Calculated properties

| Crystal | Case | Functional | Remark | Result | measured |
|---|---|---|---|---|---|
| cubic GaN (110) covered by SrPd$_5$ (10-10) | - | r2SCAN+rVV10 | - | smallest cross-interface atomic separation 2.06 angstrom; interfacial dipole shift 0.30 eV | - |
| Al substituting for Ge at the interface between GeO$_2$ and the Ge(001) substrate | impurity sheet density 1.55×10¹⁴ cm⁻² | HSE | a nearly equal site gives another shift; a lone dopant may differ; an idealized interface; this method failed its lab check | segregation energy from bulk Ge -2.57 eV | - |
| NiO (100) on BeTe (100) | - | r2SCAN+rVV10 with HSE06 band edges | - | valence band lineup (NiO measured from BeTe) -2.11 eV; conduction band lineup (NiO measured from BeTe) 0.13 eV | - |
| Pt$_2$Si/GaSb (110) Schottky junction | - | r²SCAN | - | interface energy per unit area 0.58 J m-2 | - |
| Cu$_3$VS$_4$ (100) covered by WO$_3$ (001) | - | r2SCAN+rVV10 | - | smallest cross-interface atomic separation 2.02 angstrom | - |
| gold contact on InP, Au(001)/InP(001), with antimony on the phosphorus site at the interface | impurity sheet density 0.72×10¹⁴ cm⁻² | r²SCAN | an idealized interface; this method failed its lab check on Si and Ge | ΔE$_{seg}$ (InP bulk → interface) -0.22 eV; dopant-induced shift of the electron Schottky barrier -0.02 eV | - |
| ScPd$_2$Ga/Si (110) Schottky junction | - | r²SCAN | - | interface energy per unit area 0.37 J m-2 | - |
| monolayer PbI2 on Nb2CS2 | - | r2SCAN+rVV10 | - | work per unit area to rigidly separate the interface 0.209 J m-2; interlayer distance 3.525 angstrom; contact work function 5.890 eV; vacuum level shift on adding the 2D layer -0.166 eV | - |
| CaBi2 on diamond(111) | - | r2SCAN with HSE06 band edges | this method failed its lab check | barrier height Φ$_{Bn}$ 3.87 eV; barrier height Φ$_{Bp}$ 1.42 eV | - |
| P-6m2 MoC(10-10) on Pna21 BiInO3(010) | - | r2SCAN+rVV10 | - | smallest cross-interface atomic separation 1.34 angstrom; interfacial dipole shift 0.92 eV | - |
| W/GaN (0001) Schottky junction | - | r2SCAN with HSE06 band edges | this method failed its lab check | barrier height Φ$_{Bn}$ 0.40 eV; barrier height Φ$_{Bp}$ 2.75 eV | W on GaN: Schottky barrier for electrons = 0.68 eV (298 K, recessed anode on AlGaN/GaN diode, metal contacts GaN channel sidewall, I-V) |
| WSi$_2$(110)/Si(111) junction with Pd replacing W at the interface | impurity sheet density 1.95×10¹⁴ cm⁻² | HSE | another sort of site lies lower; the contact is strongly strained; an idealized interface; the same calculation in r2SCAN failed its lab check | E(Si site, 1st atomic layer of WSi$_2$) − E(main interface site) -1.30 eV; energy at the W site in the second atomic layer of WSi$_2$ relative to the main interface site 0.00 eV; substitutional impurity energy on the tungsten site in the bulk region of WSi$_2$, referenced to the principal interface site 1.28 eV | - |